Calculated properties

formula	symmetry	method	result
Nb9Cu	R-3m, #166	PBEsol	volume per atom 17 Å³/atom
Li2CoSi3	P-6m2, #187	r²SCAN	magnetic moment per atom 0.0 μB/atom
Ba2MnCu3Sb4	P-4m2, #115	PBE	magnetic moment per atom 0.4 μB/atom
Zn2MnPd2O8	C2/m, #12	r²SCAN+rVV10	volume per atom 11 Å³/atom